DFT results

- monoclinic Cs4 Ir1 O3 S1 (space group Cm, No. 8): DFT-r2SCAN shear modulus (Hill average) 8.62 GPa, Young's modulus (Hill average) 22.83 GPa, highest zone-centre vibration of the computed cell 778.7 cm⁻¹, largest spin moment on one atom 0.437 μB, Poisson's ratio (Hill average) 0.324, longitudinal speed of sound in a polycrystal 2.547 km/s
- tetragonal Fe2 Ni3 Pt1 V2 (space group I4mm, No. 107): DFT-HSE06 (remark: doubtful: the run may have ended in a false, metastable or unconverged electronic or spin state) magnetic moment 0.86 μB per atom
- tetragonal Fe4 Ge2 Hf1 (space group P42/mnm, No. 136): SevenNet-l3i5 (machine-learned potential) bulk modulus 148 GPa
- hexagonal Ga2 Pd1 Pt1 Ti2 (space group P-6m2, No. 187), Al(Ga) defect (next to 3 Pd, 2 Pt and 6 Ti), 1 in 12: MACE-MPA-0 (machine-learned potential) substitution energy -0.13 eV
- trigonal Cd3 Mg3 Se4 Te2 (space group P3m1, No. 156), P(Se) defect (site 1 of 4), 1 in 16: MS-PBEl (remark: doubtful: the moment doesn't fit the electron count, so bands are partly filled on this k-mesh) net spin moment of the cell 0.556 μB, largest spin moment on one atom 0.046 μB
- monoclinic Al1 Mg6 Zn1 (space group C2/m, No. 12), Ga(Zn) defect, 1 in 4: SG4 density of states within about 0.4 eV of the Fermi level 0.378 states/eV per atom
- tetragonal C2 Mn1 Ru1 Y1 (space group I-4m2, No. 119), V(Y)^× defect, 25-atom cell: HSE12 density of states within about 0.4 eV of the Fermi level 0.267 states/eV per atom, spin polarisation near the Fermi level -1.45 %, net spin moment of the cell 10.5 μB, largest spin moment on one atom 2.802 μB
- tetragonal Hf2 Si2 Ta1 (100) surface (space group P4/mbm, No. 127), 13.6 Å film: r²SCAN+rVV10 work function 4.06 eV
- rhombohedral Ga1 Hf2 Mn3 (space group R-3m, No. 166), Mn(Ga)^× defect, 24-atom cell, from the pure elements: DFT-PBEsol formation energy 0.22 eV
- tetragonal Bi2 F2 O1 Sr2 Ti2 (100) surface (space group I4/mmm, No. 139), 4.1 Å film: PET-OMat-S (machine-learned potential) surface energy 0.61 J/m²
- cubic Nb3Sn, Na(Sn) defect, 25% Na: HSEsol density of states within about 0.4 eV of the Fermi level 0.873 states/eV per atom
- rhombohedral Hf6 N7 Ti1 (space group R-3, No. 148), N(i)^× defect, 28-atom cell, from the pure elements: r²SCAN+SOC (remark: doubtful: it includes the strain energy of another functional's geometry) formation energy 3.08 eV
- tetragonal Ag8 Pd1 (100) surface (space group I4/mmm, No. 139), 8.6 Å film: DFT (LDA) density of states within about 0.2 eV of the Fermi level 0.322 states/eV per atom
- wolframite InTaO4 (001) surface (space group P2/c, No. 13), 5.2 Å film: DFT (LDA) (remark: doubtful: it includes the strain energy of another functional's geometry) surface energy 1.53 J/m²
- HfAs (space group R3m), Zr substituting for Hf (site 2 of 2), 1 in 14: DFT-r2SCAN density of states within about 0.4 eV of the Fermi level 0.263 states/eV per atom
- tetragonal Gd1 Pt1 Si1 (110) surface (space group I41md, No. 109), 5.8 Å film: DFT-PBEsol density of states within about 0.2 eV of the Fermi level 0.788 states/eV per atom, spin polarisation near the Fermi level -12.40 %, largest spin moment on one atom 6.963 μB
- chalcopyrite MgGeAs2: PET-OMat-S+D3(BJ) (machine-learned potential) formation energy -0.21 eV per atom
- trigonal C4 Si3 Ti1 (space group P3m1, No. 156): MACE-MPA-0 (machine-learned potential) formation energy -0.21 eV per atom
- cubic C1 In2 La6 (space group Fm-3m, No. 225), In(La)^× defect, 36-atom cell, from the pure elements: DFT-PBEsol formation energy 0.23 eV
- tetragonal Au1 Ge4 Pt3 Sr2 (space group P-4m2, No. 115), V(Pt)^× defect (5-fold site), 30-atom cell, from the pure elements: DFT-PBEsol formation energy 2.25 eV
- monoclinic Br1 F2 Na1 Sn1 (space group P21/m, No. 11): rSCAN (remark: doubtful) electron effective mass 0.68 electron masses
- tetragonal Mo4 Ni1 Ta5 (101) surface (space group P4/mmm, No. 123), 9.4 Å film: vdW-DF-cx (remark: doubtful: it includes the strain energy of another functional's geometry) surface energy 3.58 J/m²
- La2ScTiO6 (space group P21/c), (010) surface, 8.5 Å film: r²SCAN+D3(BJ)-ATM (remark: doubtful: it includes the strain energy of another functional's geometry) surface energy 1.38 J/m²
- tetragonal Mo1 Ta1 (space group P4mm, No. 99), N(i)^× defect, 24-atom cell: HSE12s density of states within about 0.4 eV of the Fermi level 0.462 states/eV per atom